First-principles data

TaAg5Zn4 (P4/mmm) / PBEsol / elastic constant C33: 140.5 GPa / elastic constant C44: 71.78 GPa / Poisson's ratio (Hill average): 0.353 / longitudinal speed of sound in a polycrystal: 4.143 km/s / transverse speed of sound in a polycrystal: 1.974 km/s / elastic Debye temperature: 265.1 K
Ni$_{3}$Zr$_{2}$ (Cmce) / r2SCAN / bulk modulus: 162 GPa
BrF$_{2}$NaSn (P2$_{1}$/m) / MS2 (remark: doubtful: it includes the strain energy of another functional's geometry) / formation energy: -1.98 eV/atom
HfO$_{4}$V (P$\bar{4}$2$_{1}$m), on the lattice of HfNbO4 / r2SCAN / density of states within about 0.4 eV of the Fermi level: 0.200 states/eV per atom / spin polarisation near the Fermi level: 99.98 % / largest spin moment on one atom: 1.071 μB